Computed values

| formula | theory | remark | k_min(300 K) in the Cahill-Pohl model [W/mK] | Cahill minimum lattice thermal conductivity κ_min at high temperature [W/mK] | longitudinal sound velocity vl [km/s] | transverse sound velocity [km/s] |
|---|---|---|---|---|---|---|
| glassy (SrO)0.443(Al2O3)0.198(SiO2)0.359 | r2SCAN+rVV10 | a learned potential made the glass | 0.91 | 1.0 | 5.24 | 2.82 |
| amorphous Sb6Se94 | r2SCAN+rVV10 | a learned potential made the glass; its conductivities tend to be high | 0.24 | 0.24 | 2.04 | 1.10 |
| glassy Ge14Sb24Te62 | r2SCAN+rVV10 | a learned potential made the glass; its conductivities tend to be high | 0.25 | 0.25 | 2.29 | 1.21 |
| glassy (In2O3)0.712(ZnO)0.198(Al2O3)0.09 | r2SCAN+rVV10 | a learned potential made the glass | 0.91 | 1.0 | 5.00 | 2.48 |
| glassy Ge27Sb33Te40 | r2SCAN+rVV10 | a learned potential made the glass; its conductivities tend to be high | 0.29 | 0.29 | 2.53 | 1.39 |
| amorphous Ge24As12Te64 | r2SCAN+rVV10 | a learned potential made the glass; its conductivities tend to be high | 0.25 | 0.25 | 2.27 | 1.21 |
| glassy Si0.82Al0.18O0.472N0.959 | r2SCAN+rVV10 | a learned potential made the glass | 1.5 | 2.2 | 9.26 | 5.34 |
| glassy (GeO2)0.851(Bi2O3)0.115(Al2O3)0.034 | r2SCAN+rVV10 | a learned potential made the glass | 0.64 | 0.67 | 3.50 | 2.00 |
| glassy (Ta2O5)0.429(TiO2)0.571 | r2SCAN+rVV10 | a learned potential made the glass | 0.91 | 1.0 | 4.75 | 2.54 |
| glassy Ge29Si35Se36 | r2SCAN+rVV10 | a learned potential made the glass; its conductivities tend to be high | 0.53 | 0.56 | 3.96 | 2.30 |
| glassy Si23As27Se50 | r2SCAN+rVV10 | a learned potential made the glass; its conductivities tend to be high | 0.28 | 0.28 | 2.32 | 1.25 |
| glassy Sb44Se56 | r2SCAN+rVV10 | a learned potential made the glass; its conductivities tend to be high | 0.26 | 0.27 | 2.28 | 1.23 |